Ca4Cu (space group Cc, no. 9), Li on the Cu site, 1-in-6 replacement
functional: hybrid DFT (HSE06)
substitution energy E_sub: 0.11 eV